DFT results

According to hybrid DFT (HSE06), RuIr3O8 in R-3 has a density of states within about 0.4 eV of the Fermi level of 0.491 states/eV per atom.
According to DFT (PBEsol), Mn substituting for Pd (12-fold site) in Pd5AgSe in P4/mmm (1 in 20) has a density of states within about 0.4 eV of the Fermi level of 0.500 states/eV per atom, a spin polarisation near the Fermi level of -6.43 %, a net spin moment of the cell of 4.712 μB and a largest spin moment on one atom of 4.112 μB.
At the hybrid DFT (HSE06) level, a neutral Al-on-Ga antisite in InGa2AlSb4 in Amm2 (32-atom cell, from the pure elements) (remark: doubtful: it includes the strain energy of another functional's geometry) shows a formation energy of -0.09 eV.
According to DFT (PBEsol), the neutral Pd vacancy (V_Pd) (site 2 of 4) in Ag2FePd9 in P4/mmm (24-atom simulation cell, with respect to the elemental phases) has a formation energy of 1.25 eV.
According to DFT (PBEsol), the (100) surface of NaFe2Sb2 in I4/mmm (3.5 Å film) has a magnetic moment of 1.00 μB/atom.
According to MACE-MPA-0 (machine-learned potential), Mn4Ni6PdPt in C2/m has a shear modulus (Hill average) of 74.40 GPa, a Young's modulus (Hill average) of 192.1 GPa, a highest zone-centre vibration of the computed cell of 258.2 cm⁻¹, an energy of mixing from Mn2PtNi3 and Mn2PdNi3 in the Cmmm structure of -1.356 meV/atom, a Poisson's ratio (Hill average) of 0.291 and a longitudinal speed of sound in a polycrystal of 5.162 km/s.
At the MACE-MPA-0 (machine-learned potential) level, a S-on-N substitution (S_N) (next to 2 Ru) in La2N3Ru in Immm (1 of 15 replaced) shows a substitution energy of 0.41 eV.
According to DFT-LDA, a Sb-on-Te substitution (Sb_Te) in ordered Hg0.5Zn0.5Se0.75Te0.25 in R3m (1 of 4 replaced) (remark: doubtful: the moment doesn't fit the electron count, so bands are partly filled on this k-mesh) has a net spin moment of the cell of 0.670 μB and a largest spin moment on one atom of 0.218 μB.